First-principles data

| Formula | Functional | Remark | Result |
|---|---|---|---|
| Pm-3m ErMg(100) on Pa-3 PtP2(100) | r2SCAN+rVV10 | this method failed a lab check: work of separation | ideal work of separation 3.49 J/m^2 |
| WSeS/Mo0.5W0.5Se2 heterobilayer | r2SCAN+rVV10 with HSE06 band edges | - | barrier height for electrons going from Mo0.5W0.5Se2 to WSeS -0.307 eV |